DFT results

Task: estimate the r2SCAN+rVV10 result for CaScBi (space group #139).
Answer: bulk elastic modulus 49 GPa

Task: estimate the HSE06 result for KIn(SeO3)2 (space group #62).
Answer: calculated smallest direct band-gap energy Eg,dir 4.80 eV and calculated E_gap with SO coupling 4.80 eV

Task: estimate the r2SCAN result for AgPdO2 (space group #12).
Answer: V/N 13.6 Å³ per atom

Task: estimate the r2SCAN+rVV10 result for LaAgGeTe3 (space group P21/m).
Answer: hole effective mass along the b axis 0.39 m_e, effective mass of holes at 19° to the c-axis 0.61 m_e and mh at 19° to the (100) plane normal 0.91 m_e